Within r2SCAN+D4, Ge4Se3S (P-1, no. 2) is found to have a formation energy from the elements of -0.23 eV per atom.